Computed values

compound & case & theory & remark & activation barrier from reactants adsorbed at infinite separation [eV] \\
\hline
reaction Ir(EtCp)(chd)* + O* → Ir(cyclo[CH2CHCHCHCHCH])(EtCp)* + OH* on Ir(111) precovered with 7.4 O per nm² & 1.61 nm² cell, chd: 1,3-cyclohexadiene & RPBE//rev-vdW-DF2 & includes a transfer of charge that depends on the cell, and is probably overstated; an adsorbed state may be short-lived; the barrier may be too high, as the path starts above the reactants' lowest state & 0.80 \\
surface reaction CCH$_{2}$CH$_{2}$CCCH$_{2}$CHC* + O* ⟶ CCH$_{2}$CH$_{2}$CCCHCHC* + OH* on the Ru(0001) slab & - & r²SCAN+rVV10//rev-vdW-DF2 & the same calculation in rev-vdW-DF2 missed its lab check & 1.74 \\